Calculated properties

Calculations on a (010) slab of CuGeSiP₃ (#8) with DFT (LDA) yield a surface formation energy of 0.98 J/m2.

Calculations on copper molybdenum oxide (Cu₂MoO₄) (#141) with DFT-HSE06 yield a net spin moment of 0.00 μB/atom.